crystal, symmetry, method, energy of formation [eV/atom]
Au₂TiAl, Fm3̄m, DFT-PBEsol, -0.48